Simulation summary

- tetragonal Rb$_2$MgSnTe$_4$ in I$\bar{4}$2m, no. 121: r2SCAN+rVV10 electron density of states mass 0.42 m_e, effective density of conduction states at 300 K 6.9e+18 per cm³, distance to the next conduction band 2.12 eV, hole mass 0.88 m_e, hole density of states mass 2.7 m_e, effective density of valence states at 300 K 1.1e+20 per cm³
- monoclinic Gd(OH)$_2$I in P2$_1$/m, no. 11: r2SCAN+rVV10 electron density of states mass 43 m_e, effective density of conduction states at 300 K 7.1e+21 per cm³, distance to the next conduction band of its spin 0.00 eV, hole mass 0.86 m_e, hole mass within layers 0.60 m_e, hole density of states mass 1.4 m_e
- monoclinic Hf$_2$O(AsO$_4$)$_2$ in C2/m, no. 12: r2SCAN electron density of states mass 0.63 m_e, effective density of conduction states at 300 K 1.3e+19 per cm³, distance to the next conduction band 0.64 eV, hole mass 4.1 m_e, hole density of states mass 6.4 m_e, effective density of valence states at 300 K 4e+20 per cm³
- Mg2RhH5 in P4/nmm: r2SCAN electron density of states mass 0.95 m_e, effective density of conduction states at 300 K 2.3e+19 per cm³, distance to the next conduction band 0.00 eV, hole mass 2.6 m_e, hole density of states mass 4.6 m_e, effective density of valence states at 300 K 2.5e+20 per cm³